Computed values

| Crystal | Functional | Result |
|---|---|---|
| zirconium ditelluride (0001)/KYS2 (0001) | r2SCAN+rVV10 | shortest distance across the interface 3.60 angstrom; interface dipole 2.91 eV |
| copper disulfide (100)/cobalt(II) oxide (100) | r2SCAN+rVV10 | shortest distance across the interface 2.37 angstrom; interface dipole 1.69 eV |
| Hf3Ge (100)/AlGa3N4 (010) [wurtzite (11-20)] | r2SCAN+rVV10 | shortest distance across the interface 2.00 angstrom; interface dipole -0.803 eV |
| tantalum nitride (10-10) (P-6m2)/Ca3PN (100) | r2SCAN+rVV10 | shortest distance across the interface 1.88 angstrom; interface dipole 3.63 eV |
| TmMg (111)/magnesium tetraboride (001) | r2SCAN+rVV10 | shortest distance across the interface 2.27 angstrom |
| Pnma PtGe(001) on F-43m ZnSe(100) | r2SCAN+rVV10 | shortest distance across the interface 2.51 angstrom; interface dipole 0.189 eV |
| molybdenum monoboride (001)/indium arsenide (100) | r2SCAN+rVV10 | shortest distance across the interface 2.10 angstrom; interface dipole -0.696 eV |
| Fm-3m Al(100) on P4/nmm SrHCl(001) | r2SCAN+rVV10 | shortest distance across the interface 3.29 angstrom; interface dipole 0.0358 eV |
| Fm-3m Al(100) on P212121 BaSiO3(001) | r2SCAN+rVV10 | shortest distance across the interface 1.83 angstrom; interface dipole 2.83 eV |
| tantalum diboride (0001)/calcium sulfate (001) | r2SCAN+rVV10 | shortest distance across the interface 2.20 angstrom; interface dipole 1.08 eV |
| tantalum carbide (100)/antimony trisulfide (100) | r2SCAN+rVV10 | shortest distance across the interface 2.53 angstrom; interface dipole -0.620 eV |
| Fm-3m LaS(100) on I4/mmm La2O2Te(103) | r2SCAN+rVV10 | shortest distance across the interface 2.44 angstrom; interface dipole -0.267 eV |
| P21/c GeS2(001) on Fd-3m Si(111) | r2SCAN+rVV10 | shortest distance across the interface 2.11 angstrom |
| dihafnium sulfide (10-12)/strontium telluride (100) | r2SCAN+rVV10 | shortest distance across the interface 3.02 angstrom; interface dipole 1.48 eV |
| platinum (111)/Ca3VN3 (010) | r2SCAN+rVV10 | shortest distance across the interface 2.10 angstrom; interface dipole 3.47 eV |
| titanium diselenide (0001)/AlGaN2 (010) [wurtzite (10-10)] | r2SCAN+rVV10 | shortest distance across the interface 2.62 angstrom; interface dipole 0.0712 eV |